{"formula": "GeBi2Te4", "sg": "R3m", "case": "2D form, 2-layer stack", "xc": "vdW-DF2", "remark": "doubtful", "work function Φ [eV]": 4.50}